Calculated properties

Q: What does LAK give for Li₂La₂Si₂Ge [Cmc2₁, orthorhombic]?
A: The cell volume per atom is 22 Å³ per atom.

Q: What does HSE06@PBE give for MgO (magnesium monoxide)?
A: The calculated band gap is 6.2 eV.
Experiment gives it a band gap of 7.8 eV (magnesia).

Task: estimate the MACE-MPA-0 (machine-learned potential) result for a 2D sheet of WMoAs₂I₂.
Answer: formation enthalpy 0.1 eV atom⁻¹

Q: What does MACE-MPA-0 (machine-learned potential) give for the (110) surface of GeSiO4 [I41md] (4.3 Å film)?
A: The surface energy σ is 0.9 J m⁻².

Q: What does GGA-PBEsol give for TaVC₂(101̄0) surface [R3̄m, rhombohedral] (slab thickness = 3.5 Å)?
A: The N(E) within ~0.2 eV of EF is 0.586 states/eV per atom.

Task: estimate the DFT-LDA result for rocksalt scandium(III) nitride(110) surface (slab thickness = 12.7 Å).
Answer: valence band maximum below the vacuum level 3.6 eV

Task: estimate the GGA-PBEsol result for the (010) face of OsSe₂ (osmium diselenide) [Pnnm, orthorhombic] (slab thickness = 11.9 Å).
Answer: surface energy σ 1.4 J m⁻²

Q: What does LAK give for ferroelectric SnPS₃?
A: The calculated maximum gap around the Fermi energy is 2.585 eV and the calculated ε(lowest unoccupied) − ε(highest occupied) is 2.585 eV.

Task: estimate the GGA-PBE result for TiPtSi₂(010) surface [Pmc2₁, orthorhombic] (slab thickness = 14.0 Å).
Answer: mean nearest-neighbour (NN) spacing 2.423 Å, film thickness measured between the outermost atomic centers 13.49 Å and shortest interatomic distance 2.363 Å

Q: What does DFT-LDA give for a sheet of α-MoO3 [Pnma] (1 layer)?
A: The valence band maximum below the vacuum level is 8.7 eV.
Experiment gives MoO3 (Pnma) an ionisation energy of 9.5 eV.

Q: What does GGA-PBE give for P substituting for S in zinc-blende CdS [F-43m] (1 in 16)?
A: The calculated maximum gap around the Fermi energy is 0.886 eV and the calculated ε(lowest unoccupied) − ε(highest occupied) is 0.000 eV.
As measured, undoped CdS (zincblende, F-43m) has a band gap of 2.46 eV (300 K, direct).

Q: What does HSE give for a (11-20) film of TaN (about 9 Å thick) (remark: doubtful: this k-mesh is coarse for a metal)?
A: The workfunction is 4.6 eV.

Task: estimate the r²SCAN result for the (010) face of BiSb (bismuth antimonide) [P2₁/m, monoclinic] (slab thickness = 11.2 Å).
Answer: valence band maximum below the vacuum level 4.6 eV

Task: estimate the BLYP result for Cu3Au-type ZrIr₃(111) surface (slab thickness = 13.8 Å).
Answer: N(E) within ~0.2 eV of EF 0.944 states/eV per atom

Q: What does GGA-PBEsol give for a 2D sheet of Ga₈Se₅Te₂S?
A: The calculated band gap is 1.8 eV.

Q: What does MACE-MPA-0 (machine-learned potential) give for FeB-type titanium monosilicide [Pnma, orthorhombic]?
A: The cell volume per atom is 15 Å³ per atom.